[HSE06] CsLiZrF6 (P312), (0001) plane strained biaxially by +3%: calculated band gap = 9.11 eV
[HSE06] Cu2MnGeS4 (I-42m): calculated band gap = 1.85 eV [observed: Cu2MnGeS4 (Pmn21): band gap = 1.9 eV]
[rVV10] NpPt2Ge2 (I4/mmm) (remark: not the ground state; doubtful: it relaxed to a cell whose proportions differ from the given one's by over 8%): density of states within about 0.2 eV of the Fermi level = 1.274 states/eV per atom, spin polarisation near the Fermi level = 38.58 %, largest spin moment on one atom = 3.823 μB
[optB88-vdW] L12 TiPt3 (Pm-3m), -0.5% uniaxial strain along [001] (remark: doubtful): density of states within about 0.2 eV of the Fermi level = 0.542 states/eV per atom
[HSE06+D3(BJ)] C2H18HgN2O12S2 (P-1), at 1 GPa: calculated band gap = 5.28 eV
[PBEsol] SrSbO3 (C2/m): mean electron effective mass = 0.34 electron masses
[r²SCAN+rVV10] C2H8ZnN2O4Te2 (P2_1/c), P = 8 GPa: lattice constant a = 7.216 Å, lattice constant b = 9.411 Å, lattice constant c = 6.026 Å, density = 3.714 g/cm³, mean distance to the nearest neighbour = 1.175 Å, mean distance from the Zn site to its 6 nearest neighbours = 2.077 Å
[PET-OMat-S (machine-learned potential)] NbNi7 (P-6m2): volume = 11.6 Å³ per atom
[HSE06+D3] C7H5NO5 (P-1), (001) plane strained biaxially by +0.75%: calculated smallest direct gap = 3.660 eV
[PET-OMAD-S (machine-learned potential)] Zn4S2SeTe (Ama2): formation energy = -0.64 eV per atom
[r²SCAN+D3(BJ)] oxammite (C2H10N2O5) (remark: without LO-TO splitting): highest zone-center phonon frequency = 3358 cm⁻¹
[MS-PBEl] Ta2Cr (I4/mmm): density of states within about 0.2 eV of the Fermi level = 1.099 states/eV per atom, mean Fermi velocity = 3.776 10⁵ m/s